Calculated properties

## CoRuCu₂Al₈ [I4/mmm, tetragonal]
r2SCAN results
remark: doubtful: it includes the strain energy of another functional's geometry
E_mix (ref. RuCuAl₄ and CoCuAl₄, both P4/mmm): 5.515 meV atom⁻¹